When an O vacancy with added N near the Al2O3/GaN(0001) interface (0.8 Å into the amorphous Al2O3 from interface 1, the Ga face, (0001), of GaN against Al2O3) is calculated with HISS (remark: one site in one model; a lower structure may be missing; not checked against measurements), the final-minus-initial energy of the passivation reaction, exchanging atoms with molecular N2, at E_F = E_v + E_g/2 of GaN is 0.19 eV and the NH3-based passivation reaction energy with 3/2 H2 by-product (negative if exothermic), Fermi energy at mid-gap of GaN is 1.42 eV.

We ran hybrid DFT (HSE06) on an O vacancy with added N near the SiO2/Si(001) interface (model 3) (1.8 Å into the amorphous SiO2 from interface 1) (remark: one site in one model; includes a wider rearrangement of the stack; the defect moves or rebonds away from this site; its depth differs with its charge; not checked against measurements) and found that its energy of the passivation reaction with respect to free N2 molecules, for a Fermi level at the center of the Si bandgap (negative values exothermic) is -1.63 eV and its reaction energy ΔE of defect + NH3 → passivated defect + 3/2 H2 (Fermi level at Si midgap, negative when exothermic) is -0.52 eV.

When a V_O–N pair near the Al2O3/In0.5Ga0.5As(001) heterointerface, cation-terminated substrate (0.1 Å into the In0.5Ga0.5As from interface 1, the upper cation-terminated (001) face of In0.5Ga0.5As against Al2O3) is calculated with hybrid DFT (HSE06) (remark: one site in one model; includes a wider rearrangement of the stack; not checked against measurements), the final-minus-initial energy of the passivation reaction, exchanging atoms with molecular N2, at E_F = E_v + E_g/2 of In0.5Ga0.5As is 0.91 eV and the NH3-based passivation reaction energy with 3/2 H2 by-product (negative if exothermic), Fermi energy at mid-gap of In0.5Ga0.5As is 2.03 eV.